Computed values

crystal	symmetry	case	method	remark	result
α-cristobalite SiO2(101) with a single-silanol density of 4.9 nm⁻²	-	reaction Mg-O-H* + AlMe3 → Mg-O-AlMe2* + CH4 (next cycle's ligand exchange; following O-H* + MgCp2 → O-Mg(C5H5)* + CpH and then O-Mg(C5H5)* + H2O → O-Mg(OH)* + CpH; the grafted Mg is bonded to two O and one OH of the surface), 1.63 nm² supercell	HSE06-D3(BJ)//r²SCAN+rVV10	r2SCAN+rVV10 missed its lab check on barriers; the reference surface relaxed to a lower form; the starting fragment isn't quite the equation's; the surface rearranged as it relaxed	E(TS) − E(separated reactants) -0.34 eV; reverse barrier from the adsorbed products 1.24 eV
clean Mo(100) + 10.1 N/nm²	-	recoil ejection of N from the surface, 7.976 eV primary knock-on atom N in the topmost position, 5 N–Mo bonds to the slab, directed along the normal toward vacuum, 0.79 nm² cell, 0 K, one simulation	r²SCAN molecular dynamics	-	instantaneous restoring force experienced by N at time 93.42 fs 0.20 eV/Å
gas-phase ion-pair formation e⁻ + Htriaz → (CH3)2CHNHNNC(CH3)2⁺ + H⁻ + e⁻	-	parent molecule: 1,3-diisopropyltriazene	CCSD(T)//ωB97X-D3(BJ)	not checked against measurements	thermochemical threshold at 0 K 8.65 eV
bare a-HfO2 surface	-	Cl atom (bonded to Hf of the surface) of reacted HfCl4 (split into Cl3Hf (on Hf and O) and Cl (on Hf)), coverage 0.84 × 10¹⁴ cm⁻²	HSE06 ΔSCF on r²SCAN+rVV10 geometries	its lab check passed, but had no case like this; one small patch, and a learned potential made the glass; other products may be lower	binding energy Eb of the chlorine 2p3/2 level with respect to the vacuum level of the surface without adsorbates (calibrated to one measured line) 203.11 eV
pristine monoclinic ZrO2(-111)	-	Cl atom (in Cl3Ge; bonded to Ge, and to Zr of the surface; one of 2 alike) of reacted GeCl4 (split into Cl3Ge (on O and Zr) and Cl (on Zr)), coverage 0.75 × 10¹⁴ cm⁻²	r²SCAN on r²SCAN+rVV10 geometries	other products may be lower	ground-state Bader charge of Cl -0.54 e; Q_Bader of Cl (final state, incl. core-hole charge) 0.10 e; Bader electrons gained by the adsorbate upon core-hole creation (overestimates the charge transfer) 0.19; highest minus lowest initial-state Cl 2p3/2 core-level shift (CLS) among like atoms 0.22 eV
wurtzite AlN	-	(V_Al + Sc_Al) complex, net charge -1, S = 1 spin state, roughly Cs-symmetric	PBEsol on HSE06 geometries	-	spin population summed over all Al atoms 0.04 electrons; spin population summed over all N atoms 1.94 electrons; spin population summed over all Sc atoms 0.01 electrons
HfZrO4	Pc	N on O's site next to N on O's site, polar orthorhombic phase, Hf and Zr in alternate (001) planes, charge -1, spin 1/2, on the O site with 2 Hf and 1 Zr at a mean 2.11 Å and the O site with 2 Hf and 2 Zr at a mean 2.19 Å, about C1 symmetry, nucleus: O with 2 Zr at 2.02 to 2.22 Å and 1 Hf at 2.11 Å, 2.86 Å from the atom with the most spin	DD-PBE0 on HSE06 geometries	this charge is never the stable one	¹⁷O isotropic hyperfine coupling constant -9.13 MHz; anisotropic ¹⁷O hyperfine coupling constant b (A∥ = a + 2b) -3.77 MHz; N↑ − N↓ in the atom's Voronoi cell 0.021 electrons
GaN capped with SiO2 on its polar surfaces	-	Si atom (bonded to 3 O at 1.62 to 1.64 Å and 1 Si at 2.39 Å; 1.7 Å from the defect's centre; 4.3 Å into the amorphous SiO2 from the interface at the N face (000-1) of GaN) at an O vacancy (charge 0; 2.7 Å into the amorphous SiO2 from the interface at the N face (000-1) of GaN) in a stack	HSE06 ΔSCF	atoms' shifts narrowly missed their lab check; one small model of the interface; the frozen core made Si's shifts 12% too large in test molecules	Si 2p core-level shift with respect to the mean binding energy in the interior of a-SiO2 without the defect -0.72 eV
zinc-blende BAs	-	Ni_i defect, ground-state configuration along the migration path	r2SCAN	not checked against measurements	relaxation volume in charge state 0 8.0 Å3
Ti2CN	I4_1/amd, #141	Ta_Ti defect, chemically ordered alloy	RPBE on r²SCAN geometries	not checked against measurements	Ta impurity formation energy, referenced to bulk Ta and bulk Ti 0.75 eV
aqueous cleavage of the Si-O bond of Si(OSi(OH)3)(OH)2-OSi(OH)3 (a cluster model of SiO2) by water (helped by H3PO4)	-	associative attack at 1 molar etchant, with 3 more water molecules included explicitly	ωB97M-V/SMD//B3LYP-D4	this method missed its lab check	free energy of activation ΔG_act (25 °C, max. rise from reactants or any prior minimum) 79.0 kJ/mol; per-bond log10 TST rate (rate in s⁻¹) for 1 M etchant at T = 25 °C -1.0; log k2 (Eyring, per bond, k2 in M⁻¹ s⁻¹, 25 °C, infinite dilution) -1.0
Ga2O3 (amorphous)	-	Ga atom (bonded to 5 O; 3.70 Å from the defect) at an O vacancy holding two H (charge +2; as one H on metal and a hydroxyl; the missing O was bonded to 3 Ga; nearest metals Ga at 1.8 Å, Ga at 1.9 Å, Ga at 2.3 Å, Ga at 3.0 Å and Ga at 3.7 Å)	LAK on r²SCAN geometries	such values missed their lab check; a learned potential made the glass; the sign means little, as η is near 1	⁷¹Ga NMR quadrupolar coupling parameter C_Q 16.8 MHz
amorphous InGaZnO4 cooled from the melt at 3 K/ps	-	O atom (bonded to 1 In and 2 Ga; 2.99 Å from the defect) at an O vacancy holding one H (charge -1; as H on metal; the missing O was bonded to 2 Ga and 2 Zn; nearest metals Ga at 1.6 Å, Zn at 1.7 Å, Zn at 2.0 Å, Ga at 2.5 Å and Zn at 3.4 Å)	LAK on r²SCAN geometries	such values missed their lab check; a learned potential made the glass; it may ionize in a larger cell; metals trap two of the electrons, and in HSE06 such forms are almost never as stable as charge +1	¹⁷O quadrupolar coupling constant C_Q 4.81 MHz
wurtzite GaN	P63mc	P on N's site next to a vacancy of Ga, net spin 0 μB at charge -1 and 1 μB at charge -2	DD-r²SCAN	the same atoms are lower as another defect; a lower electronic state was found; such values missed their lab check	0 K emission peak width (FWHM) for capture of a VBM hole by the -2 charge state 0.31 eV
monoclinic (P21/c) ZrO2 with Tm on 6.25% of the cation sites and compensating vacancies on 1.56% of the O sites	-	stress-free, one quasi-random Zr30Tm2O63 cell	PBEsol	not checked against measurements	shortest lattice parameter of the pseudocubic cell 5.146 angstrom; pseudocubic lattice parameter bpc, with apc ≤ bpc ≤ cpc 5.221 angstrom; max(apc, bpc, cpc) 5.307 angstrom
the reactant complex of the gas-phase abstraction Ta(N(CH3)2)5 + CH3 → Ta(CH3NCH2)(N(CH3)2)4 + CH4	-	doublet	ωB97X-D3(BJ)	-	S − ΣS(free reactants) at 298 K, 1 bar -134.6 J/(mol K); internuclear distance R(Ta–C) of the additional bond between the two reactant fragments 3.11 angstrom; Mayer bond order of the additional Ta–C bond between the two reactants 0.31; total Hirshfeld charge of the reactant 1 fragment -0.06 e; sum of atomic spin populations over the first reactant 0.14
dissociation of adsorbed CoCl into adsorbed Co and adsorbed Cl on Co/Si-terminated CoSi2(110)	-	-	rev-vdW-DF2	this method puts whole depositions too far uphill	ΔE_rxn (species adsorbed separately) -0.51 eV
amorphous ternary oxide containing indium and zinc in a mole ratio of 1 to 5	-	Zn atom (bonded to 4 O at 1.94 to 2.01 Å) (the lower in coupling of 2 such), melt-quench model no. 6, without defects	r2SCAN	such values missed their lab check; a learned potential made the glass; the sign means little, as η is near 1	zinc-67 quadrupolar coupling C_Q -12.3 MHz; EFG tensor asymmetry 0.97
Os2Al3	I4/mmm	free-standing 1.76 nm thick (110) film, 8 atomic layers, 300 K, current along [1-1-1]	PBEsol on rescaled r²SCAN geometries	not checked against measurements	Sharvin conductance per unit width 8.36 G₀/nm; area-specific ballistic conductance G_bal/A 0.369 ×10¹⁵ S/m²; ratio of ballistic conductance per cross-sectional area to that of the bulk 1.19; relative conductivity σ/σ_bulk (constant-τ approximation, same τ for both) 0.768
amorphous ternary oxide containing indium and zinc in a mole ratio of 2 to 1	-	O atom (bonded to 2 In and 2 Zn; 3.53 Å from the defect) at interstitial H (charge -1; as a hydroxyl; nearest metals In at 2.2 Å, In at 2.5 Å, Zn at 2.5 Å, In at 2.9 Å and Zn at 3.2 Å)	LAK on r²SCAN geometries	such values missed their lab check; a learned potential made the glass; it may ionize in a larger cell; metals trap two of the electrons, and in HSE06 such forms are almost never as stable as charge +1	¹⁷O quadrupolar coupling constant C_Q 3.38 MHz
I-doped 2H-MoTe2 (P63/mmc) with 2.08% of Te sites substituted (5.4×10²⁰ cm⁻³)	-	bulk layered material, ordered neutral dopants, lattice constants fixed at pristine r2SCAN+rVV10 values, SOC neglected	r²SCAN on r²SCAN+rVV10 geometries	the same calculation in HSE06 missed its lab check	optical effective mass m*_opt from rigidly filling the undoped host's conduction band with as many electrons 0.603 m_e; unscreened plasma energy Ep for an equal density of conduction electrons in the frozen band structure of the undoped crystal 1.11 eV
W	Pm-3n, #223	Sc diffusion by exchange with a vacancy, substitutional on the W site, paired with V_W	RPBE on r²SCAN geometries	not checked against measurements	migration barrier Em (∥ [010]) 3.45 eV; upper limit on the migration energy for diffusion in all three dimensions 3.57 eV; highest saddle-point energy for solute jumps, relative to the most stable solute–vacancy pair 3.45 eV; binding energy of the solute–vacancy pair (positive values mean binding) 0.70 eV
uncoated MgO(100) substrate	-	ordered monolayer of the thiol C12H26S (R-SH → RS* + H*, R = dodecyl, H* on a surface anion), 4.55 molecules per square nanometre, with 2 in the computational cell	r²SCAN+rVV10 on rev-vdW-DF2 geometries	this kind of calculation missed its lab check; such changes were mostly too negative; protons moved, so the layer isn't quite the equation's product	work function shift relative to the uncoated surface, from the vacuum potential step in the absence of band bending 0.56 eV
In-Ga-Zn oxide (amorphous, 5:1:3 metal atomic ratio)	-	O atom (bonded to 2 In and 2 Zn; 3.28 Å from the defect) at an O vacancy (charge 0; the missing O was bonded to 1 In, 1 Ga and 1 Zn; nearest metals Ga at 1.4 Å, Zn at 1.6 Å, In at 2.1 Å, Zn at 3.3 Å and Zn at 3.4 Å)	r2SCAN	such values missed their lab check; a learned potential made the glass	¹⁷O quadrupolar coupling constant C_Q -1.19 MHz; EFG tensor asymmetry 0.16
amorphous In-Ga oxide (In:Ga = 1:5)	-	O atom (bonded to 3 Ga; 2.84 Å from the defect) at an O vacancy holding two H (charge +2; as one H on metal and a hydroxyl; the missing O was bonded to 3 Ga; nearest metals Ga at 1.8 Å, Ga at 2.1 Å, Ga at 2.1 Å, Ga at 3.1 Å and Ga at 3.6 Å)	r2SCAN	such values missed their lab check; a learned potential made the glass; the sign means little, as η is near 1	¹⁷O quadrupolar coupling constant C_Q 3.96 MHz; EFG tensor asymmetry 0.97
bare Ni(111)	-	ordered monolayer of the amine C4H11N (R-NH2 → RNH2*, R = butyl), 5.5 molecules per nm², 2 per cell	rev-vdW-DF2	this kind of calculation missed its lab check; such changes were mostly too negative	change in work function after coating (Δφ) -3.37 eV
zinc-blende GaAs	F-43m	Ga on As's site next to a vacancy of As, charge +2, spin 1/2, about Cs symmetry, nucleus: As with 4 Ga at 2.44 to 2.47 Å, 3.99 Å from the atom with the most spin, mean of 2 alike	PBEsol on HSE06 geometries	probably depends on the cell's size; the isotropic part lacks core polarization; in a test radical the isotropic part was over 25% off the all-electron value	Fermi contact hyperfine constant of ⁷⁵As 35.5 MHz; ⁷⁵As anisotropic hyperfine constant b (A∥ = a + 2b) 23.4 MHz
rutile GeO2	-	Sc_Ge defect	r2SCAN	-	unpaired electron number in the q = 0 state 1; unpaired electron number in the q = -1 state 0.0
amorphous ternary oxide containing gallium and zinc in a mole ratio of 5 to 1	-	O atom (bonded to 2 Ga; 2.38 Å from the defect) at interstitial H (charge -1; as a hydroxyl; nearest metals Zn at 2.5 Å, Ga at 2.5 Å, Zn at 2.6 Å, Ga at 2.8 Å and Ga at 3.0 Å)	HSE06 on r²SCAN geometries	such values missed their lab check; a learned potential made the glass; metals trap two of the electrons	¹⁷O quadrupolar coupling constant C_Q 5.81 MHz
an extra Zn atom in amorphous TiSi	-	relaxed from the largest voids, mean over sites	RPBE on r²SCAN geometries	not checked against measurements; a learned potential made the glass	E_sol vs. bulk Zn 0.61 eV
SiCl4* dissociation into SiCl3* and Cl* on Si-terminated Mo3Si(110) with 16.3 preadsorbed O atoms per nm²	-	surface cell area 1.35 nm²	optB88-vdW//rev-vdW-DF2	the same calculation in rev-vdW-DF2 missed its lab check on clean surfaces' barriers; the barrier may be too high, as the path starts above the reactants' lowest state; the surface itself rearranges; counts from the reactant's rearranged layer; the top may be too high, as its layer is in a higher form than the reactant's; the search may have missed a lower arrangement of the layer; may include a further rebuilding of the surface; the barrier may be too low, as DFT didn't follow the whole path; a lower path may have been missed	ETS − E(gas-phase reactant) 0.95 eV
diamond-cubic Ge	-	Mo_Ge defect, at the measured lattice, charge 0, spin 1, about Td symmetry, nucleus: Ge with 4 Ge at 2.45 Å, 4.03 Å from the atom with the most spin, mean of 12 alike	DD-PBE0 on HSE06 geometries	the isotropic part lacks core polarization	⁷³Ge isotropic HF parameter a -6.40 MHz; uniaxial part (A∥ − A_iso)/2 of the Ge-73 hyperfine tensor -0.35 MHz